Task: estimate the DFT-LDA result for CsCl-type PdAl.
Answer: E_f -0.92 eV/atom
When PdAl (phase not stated) is measured, the formation enthalpy is -0.846 eV/atom (298 K).

Task: estimate the HSE06 hybrid DFT result for WMoRu (space group P4/nmm).
Answer: E_f 0.08 eV/atom

Task: estimate the r2SCAN meta-GGA result for RbKSe (space group Pnma).
Answer: E_f -1.29 eV/atom

Task: estimate the MS0 result for Sr₃Lu₄O₉ (space group R32) (remark: doubtful: it includes the strain energy of another functional's geometry).
Answer: E_f -3.39 eV/atom

Q: What does optB88-vdW give for LaCuAl (space group Imm2) (remark: doubtful: it includes the strain energy of another functional's geometry)?
A: The E_f is -0.36 eV/atom.

Q: What does HSE06 hybrid DFT give for ordered WSnS₀.₅Se₃.₅ (space group P3m1) (remark: doubtful: it includes the strain energy of another functional's geometry)?
A: The E_f is -0.25 eV/atom.

Task: estimate the DFT (PBEsol) result for NaAuO2 (space group C2/m).
Answer: E_f -0.84 eV/atom

Q: What does r2SCAN meta-GGA give for Ta₄ZrVN₆ (space group P6̄)?
A: The E_f is -1.38 eV/atom.

Task: estimate the DFT-LDA result for Te5Se3O18 (space group R3) (remark: doubtful: it includes the strain energy of another functional's geometry).
Answer: E_f -1.17 eV/atom

Q: What does PET-MAD-S 1.6+D3(BJ) (machine-learned potential) give for H₅NBr₂ (space group Imm2)?
A: The E_f is -0.55 eV/atom.

Q: What does r²SCAN+D3(BJ)-ATM give for Y₂HfNbSi₂ (space group P4̄m2)?
A: The E_f is -0.71 eV/atom.

Q: What does rVV10 give for ordered Ga₀.₂Al₀.₈As₀.₆Sb₀.₄ (space group R3m) (remark: doubtful: it includes the strain energy of another functional's geometry)?
A: The E_f is -0.30 eV/atom.

Q: What does mBEEF give for TaV₄CN₄ (space group P3m1) (remark: doubtful: it includes the strain energy of another functional's geometry)?
A: The E_f is -0.97 eV/atom.

Q: What does optB86b-vdW give for CaLiBi (space group I4/mmm)?
A: The E_f is -0.73 eV/atom.

Q: What does DFT-LDA give for BaAu₃Si (space group R3m)?
A: The E_f is -0.56 eV/atom.

Q: What does DFT-LDA give for CuCdInS3 (space group Cm) (remark: doubtful: it includes the strain energy of another functional's geometry)?
A: The E_f is -0.59 eV/atom.

Task: estimate the HSE06 hybrid DFT result for BaPt₂Cd (space group R3̄m).
Answer: E_f -0.67 eV/atom

Q: What does HSE06 hybrid DFT give for ordered ZnSiP₀.₅Sb₁.₅ (space group C2)?
A: The E_f is -0.10 eV/atom.

Q: What does r²SCAN+SOC give for NaScCdH₆ (space group P6̄)?
A: The E_f is -0.23 eV/atom.

Task: estimate the HSE06 hybrid DFT result for Mg₂ZnAl (space group P6₃/mmc) (remark: doubtful: it includes the strain energy of another functional's geometry).
Answer: E_f 0.04 eV/atom

Q: What does MACE-MPA-0 (machine-learned potential) give for Zn5CdS2Se4 (space group P1)?
A: The E_f is -0.73 eV/atom.

Task: estimate the MS-PBEl result for Be₆ZnS₂Se₅ (space group R3m) (remark: doubtful: it includes the strain energy of another functional's geometry).
Answer: E_f -0.85 eV/atom

Q: What does MS-B86bl give for Ti₂MoC₂Si (space group P6̄m2)?
A: The E_f is -0.65 eV/atom.

Q: What does optB88-vdW give for C3Si5 (space group R3m) (remark: doubtful: it includes the strain energy of another functional's geometry)?
A: The E_f is 0.05 eV/atom.

Task: estimate the DFT (PBEsol) result for CsLaS₂ (space group P6₃/mmc).
Answer: E_f -1.92 eV/atom

Task: estimate the HSE06 hybrid DFT result for ordered Hg₀.₂₅Mg₀.₇₅Se₀.₇₅Te₀.₂₅ (space group P3m1).
Answer: E_f -1.08 eV/atom

Task: estimate the vdW-DF-cx result for TiNbAu (space group P3̄m1).
Answer: E_f -0.27 eV/atom

Q: What does RPA@PBEsol give for TiCo₂In (space group Fm3̄m) (remark: doubtful: it includes the strain energy of another functional's geometry)?
A: The E_f is -0.25 eV/atom.

Q: What does HSE06 hybrid DFT give for Rh₅Al (space group P4/mmm)?
A: The E_f is -0.37 eV/atom.

Q: What does r2SCAN meta-GGA give for Sr4Au2N (space group I4/mmm)?
A: The E_f is -0.69 eV/atom.

Task: estimate the LAK result for ordered Sn₀.₁₂₅Si₀.₃₇₅Ge₀.₅ (space group Pm) (remark: doubtful: it includes the strain energy of another functional's geometry).
Answer: E_f 0.09 eV/atom

Q: What does MACE-MPA-0 (machine-learned potential) give for Ti₂MoAlC₂ (space group P3m1)?
A: The E_f is -0.62 eV/atom.